## MgIn$_2$ in C2/c
HSE06 hybrid DFT results
remark: doubtful: it includes the strain energy of another functional's geometry
E$_f$: -0.06 eV/atom

## SrTiF5 in C2/c, at 3 GPa
GGA-PBEsol results
minimum optical phonon frequency ω$_{min}$ at the Γ point (imaginary modes negative): 31.29 cm^-1

## Be$_3$Mg$_5$S$_6$Se$_2$ in P3m1
AK13 results
remark: doubtful
electron band mass: 0.65 m_e

## BaCaBiBr in R$\bar{3}$m
rev-vdW-DF2 results
directional harmonic mean hole mass ⟨1/m$_h$*⟩⁻¹: 1.223 m_e
arithmetic mean of the Voigt and Reuss shear moduli: 12.65 GPa
VRH Young's modulus: 32.82 GPa
C11: 42.45 GPa
C12: 22.40 GPa
C13: 19.20 GPa